DFT results

Crystal & Symmetry & Method & Remark & Formation energy [eV per atom] \\
\hline
ordered Zn$_2$PdGa$_{0.5}$Al$_{0.5}$ & P-6m2 & AM05 & doubtful: it includes the strain energy of another functional's geometry & -0.3 \\
MnGaF$_6$ & R-3 & SCAN+rVV10 & doubtful: it includes the strain energy of another functional's geometry & -2.8 \\
In6Bi3Pt & Cm & HSE06 & - & -0.1 \\
Eu3Bi2 & P-3m1 & r²SCAN & - & -1.0 \\